Computed values

Task: estimate the PBE0-D3(BJ) result for gaseous HfEt(NMe2)3.
Answer: coordination bond length Hf-C, central atom to ligand 2.243 angstrom, coordination bond length Hf-N, central atom to ligand 2.025 angstrom, central Hf atomic charge from intrinsic atomic orbitals 1.36 e and q_Bader(Hf), central atom 2.38 e

Q: What does PBE0-D3(BJ) give for gaseous HfPh(OMe)3?
A: The coordination bond length Hf-C, central atom to ligand is 2.226 angstrom, the coordination bond length Hf-O, central atom to ligand is 1.909 angstrom, the central Hf atomic charge from intrinsic atomic orbitals is 1.52 e and the q_Bader(Hf), central atom is 2.58 e.